Calculated properties

| formula | case | functional | remark | ΔE relative to wurtzite [meV per formula unit] |
|---|---|---|---|---|
| GaN in the flat-layer P6_3/mmc-type hexagonal structure (planarity imposed), with Be on 8.33% and Hf on 8.33% of cation sites | stress-free, one quasi-random Ga40Be4Hf4N48 cell | GGA-PBEsol | not checked against measurements | 347.3 |
| AlN in the flat-layer P6_3/mmc-type hexagonal structure (planarity imposed), with Zn on 12.5% and Ge on 12.5% of cation sites | stress-free, one quasi-random Al36Zn6Ge6N48 cell | HSE06 on r2SCAN+rVV10 geometries | not checked against measurements | 296.2 |
| NaCl-type GaN with 33.3% Ca and 16.7% Nb substitution on the cation sublattice | stress-free, one quasi-random Ga24Ca16Nb8N48 cell | GGA-PBEsol | the same calculation in r2SCAN+rVV10 missed its lab check | 96.9 |
| AlN in the flat-layer P6_3/mmc-type hexagonal structure (planarity imposed), with In on 8.33% and Gd on 8.33% of cation sites | stress-free, one quasi-random Al40In4Gd4N48 cell | r2SCAN+rVV10 | not checked against measurements | 279.0 |
| layered hexagonal (held flat) AlN with B on 8.33% of the cation sites and Gd on 8.33% of the cation sites | stress-free, one quasi-random Al40B4Gd4N48 cell | GGA-PBEsol | not checked against measurements | 246.6 |
| layered hexagonal (held flat) AlN with Be on 25% of the cation sites and Si on 25% of the cation sites | stress-free, one quasi-random Al24Be12Si12N48 cell | r²SCAN | not checked against measurements | 373.2 |
| GaN in the flat-layer P6_3/mmc-type hexagonal structure (planarity imposed), with Be on 8.33% and Ge on 8.33% of cation sites | stress-free, one quasi-random Ga40Be4Ge4N48 cell | GGA-PBEsol | not checked against measurements | 431.3 |
| NaCl-type Al0.75Sc0.25N with 4.17% Ca and 4.17% Si substitution on the cation sublattice | stress-free, one quasi-random Al32Sc12Si2Ca2N48 cell | r2SCAN+rVV10 | this method missed its lab check | 201.8 |
| zinc blende AlN co-doped with 4.17% B and 4.17% Y on the cation sites | stress-free, one quasi-random Al44B2Y2N48 cell | DFT-LDA | not checked against measurements | 52.2 |
| layered hexagonal (held flat) AlN with Ga on 4.17% of the cation sites and Lu on 4.17% of the cation sites | stress-free, one quasi-random Al44Ga2Lu2N48 cell | r²SCAN | not checked against measurements | 237.2 |
| layered hexagonal (held flat) GaN with Nd on 25% of the cation sites | stress-free, one quasi-random Ga36Nd12N48 cell | HSE06 on r2SCAN+rVV10 geometries | not checked against measurements | 360.7 |
| zinc blende AlN co-doped with 6.25% Mg and 2.08% W on the cation sites | stress-free, one quasi-random Al44Mg3WN48 cell | r²SCAN | not checked against measurements | 40.5 |
| Zn0.67Mg0.33O in the NaCl (B1) structure containing 16.7% strontium on the metal sites | stress-free, one quasi-random Zn24Mg16Sr8O48 cell | r²SCAN | the same calculation in r2SCAN+rVV10 missed its lab check | 73.3 |
| rock salt ZnS with Mg on 25% of the cation sites | stress-free, one quasi-random Zn36Mg12S48 cell | GGA-PBEsol | the same calculation in r2SCAN+rVV10 missed its lab check | 364.8 |
| zinc blende GaN co-doped with 4.17% Li and 4.17% Ta on the cation sites | stress-free, one quasi-random Ga44Li2Ta2N48 cell | GGA-PBEsol | not checked against measurements | 41.8 |
| zinc blende AlN with C on 4.17% of the anion sites and O on 4.17% of the anion sites | stress-free, Al48C2N44O2 cell | r2SCAN+rVV10 | not checked against measurements | 48.5 |
| layered hexagonal (held flat) AlN with Li on 8.33% of the cation sites and Ta on 8.33% of the cation sites | stress-free, one quasi-random Al40Li4Ta4N48 cell | HSE06 on r2SCAN+rVV10 geometries | not checked against measurements | 69.8 |
| cubic zinc-blende AlN with 25% of the cations substituted by Y | stress-free, one quasi-random Al36Y12N48 cell | HSE06 on r2SCAN+rVV10 geometries | not checked against measurements | -65.3 |
| rock salt AlN with Be on 25% of the cation sites and Ti on 25% of the cation sites | stress-free, one quasi-random Al24Be12Ti12N48 cell | GGA-PBEsol | the same calculation in r2SCAN+rVV10 missed its lab check | 127.7 |
| GaN in the flat-layer P6_3/mmc-type hexagonal structure (planarity imposed), with Li on 8.33% and Ta on 8.33% of cation sites | stress-free, one quasi-random Ga40Li4Ta4N48 cell | r2SCAN+rVV10 | not checked against measurements | 263.0 |
| layered hexagonal (held flat) ZnO with Co on 8.33% of the cation sites | stress-free, one quasi-random Zn44Co4O48 cell | HSE06 on r2SCAN+rVV10 geometries | not checked against measurements; a structure has almost no gap, so the k-mesh may be too coarse | 133.2 |
| rock salt Al0.75Sc0.25N with As on 8.33% of the anion sites | stress-free, one quasi-random Al36Sc12N44As4 cell | GGA-PBEsol | the same calculation in r2SCAN+rVV10 missed its lab check | 221.1 |
| rock salt GaN with Cr on 4.17% of the cation sites | stress-free, one quasi-random Ga46Cr2N48 cell | DFT-LDA | the same calculation in r2SCAN+rVV10 missed its lab check | 776.1 |
| AlN in the NaCl (B1) structure containing 16.7% iron on the metal sites | stress-free, one quasi-random Al40Fe8N48 cell | HSE06 on r2SCAN+rVV10 geometries | the same calculation in r2SCAN+rVV10 missed its lab check; an electronic state is unsure; a structure has almost no gap, so the k-mesh may be too coarse | 302.3 |
| AlN in the flat-layer P6_3/mmc-type hexagonal structure (planarity imposed), with Li on 4.17% and Si on 8.33% of cation sites | stress-free, one quasi-random Al42Si4Li2N48 cell | r²SCAN | not checked against measurements | 236.4 |
| rock salt Al0.67Sc0.33N with C on 2.08% of the anion sites and O on 2.08% of the anion sites | stress-free, one quasi-random Al32Sc16CN46O cell | r²SCAN | the same calculation in r2SCAN+rVV10 missed its lab check | 153.4 |
| zinc blende AlN with B on 12.5% of the cation sites and La on 12.5% of the cation sites | stress-free, one quasi-random Al36B6La6N48 cell | r2SCAN+rVV10 | not checked against measurements | 38.1 |
| NaCl-type AlN with 4.17% Sr and 4.17% Ti substitution on the cation sublattice | stress-free, one quasi-random Al44Sr2Ti2N48 cell | r²SCAN | the same calculation in r2SCAN+rVV10 missed its lab check | 399.3 |
| zinc blende AlN co-doped with 4.17% In and 4.17% Lu on the cation sites | stress-free, one quasi-random Al44In2Lu2N48 cell | r2SCAN+rVV10 | not checked against measurements | 50.1 |
| NaCl-type AlN with 16.7% In and 16.7% Y substitution on the cation sublattice | stress-free, one quasi-random Al32In8Y8N48 cell | GGA-PBEsol | the same calculation in r2SCAN+rVV10 missed its lab check | 303.3 |
| cubic (zinc blende) AlN with 2.08% cation substitution by Ca and 2.08% anion substitution by O | stress-free, one quasi-random Al47CaN47O cell | r²SCAN | not checked against measurements | 54.0 |
| rock salt ZnO with Se on 8.33% of the anion sites | stress-free, Zn48O44Se4 cell | r²SCAN | the same calculation in r2SCAN+rVV10 missed its lab check | 284.6 |